Computed values

Task: estimate the r2SCAN meta-GGA result for the (2 1 1) surface of YPd2Ge (yttrium palladium germanide) in Pnma.
Answer: specific surface energy 1.3 J m⁻²

Q: What does r2SCAN+rVV10 give for TaSe3 in P21/m?
A: The bulk modulus B is 49 GPa.

Task: estimate the r2SCAN meta-GGA result for InGa2AlO6 (indium gallium aluminum oxide) in C2/c.
Answer: G-modulus 79 GPa and Young's modulus 207 GPa

Task: estimate the r2SCAN+rVV10 result for Ba12Pd5Cu in C2/m.
Answer: average volume per atom 45 Å³/atom

Task: estimate the Ziman's formula (on r2SCAN's electron-phonon coupling, with PBEsol's spin-orbit correction) result for Hf2PSe2 in R-3m.
Answer: d ln ρe-ph/dT at T = 300 K (r2SCAN, SOC-corrected where applicable) 0.354 % per K

Q: What does r2SCAN meta-GGA give for the (011) surface of CeV2O5 in Cmcm?
A: The work function is 4.4 eV.

Q: What does r2SCAN+U give for Ba2GdMoO6 in C2/m?
A: The calculated direct band gap is 0.91 eV and the calculated energy gap including spin-orbit interaction is 0.87 eV.

Task: estimate the phonons alone in r2SCAN, at 300 K result for Nb3Ni intermetallic in Pm-3n.
Answer: electron mean free path λ (300 K) 1.9 nm and phonon contribution to the electrical resistivity at 300 K 98.24 μΩ·cm

Q: What does HSE06 hybrid DFT give for BrF2Nd in P2_1/m (remark: 4f levels left out)?
A: The calculated energy band gap is 5.6 eV.

Q: What does r2SCAN meta-GGA give for InMgNO in Pca2_1?
A: The max. principal κL (300 K, BTE, r2SCAN) is 34.21 W/(m K).

Q: What does phonons at Γ and the response to a field (r2SCAN) give for orthorhombic GaLiS2?
A: The zero-frequency dielectric constant ε(0) given to AMSET is 7.3 and the effective energy of the polar optical phonons is 48 meV.

Q: What does r2SCANh give for Ba3Lu2O6 (barium lutetium oxide) in I4/mmm?
A: The high-frequency relative permittivity is 3.74, the lowest optical phonon frequency ω_opt(Γ) is 54 cm⁻¹ and the ω_max(Γ) with LO–TO splitting is 656 cm⁻¹.